First-principles data

compound  case  theory  Ga–F separation for the bond that undergoes scission in the reaction [Å]  Ga-F Mayer bond order (bond broken by the reaction)  B–H separation for the bond that undergoes scission in the reaction [Å]  B-H Mayer bond order (bond broken by the reaction)  Ga-H bond distance (bond that forms during the reaction) [Å]  Ga–H Mayer BO (bond made in the reaction)
intermediate complex in the ligand exchange GaHF<sub>2</sub> + BH<sub>3</sub> → GaH<sub>2</sub>F + BH<sub>2</sub>F in the gas phase  singlet state, after bond formation but before bond cleavage  ωB97X-D3(BJ)  1.95  0.48  1.35  0.51  1.73  0.45